| compound | space group | theory | result |
|---|---|---|---|
| TlSc4Se3 | R-3m | DFT (r2SCAN) | D_calc 5.99 g/cm³; decomposition energy ΔEd (compound minus competing phases) 27 meV/atom; atomization energy per atom 4.66 eV atom⁻¹; density of states at the Fermi level 0.60 per eV per atom |
| (100)-oriented orthorhombic Ho6TlGa2 surface | Immm | DFT (r2SCAN) | E_vac − EF 3.06 eV |